Calculated properties

- Ba3Er4O9 in R32: PBE energy of formation -3.21 eV/atom
- Dy3CdC in Pm-3m: r2SCAN+rVV10 energy of formation -0.44 eV/atom
- Pd3Pb2S2 in Imma: r2SCAN energy of formation -0.46 eV/atom
- BiCdO2I in Cmcm: r2SCAN+rVV10 energy of formation -1.16 eV/atom
- KNa2BN2 in I4/mmm: r2SCAN energy of formation -0.66 eV/atom
- La6Co13Sb in I4/mcm: r2SCAN energy of formation -0.18 eV/atom
- SrNiF5 in C2/c: r2SCAN+U energy of formation -2.90 eV/atom
- NaSnC6 in P-1: r2SCAN+rVV10 energy of formation -0.05 eV/atom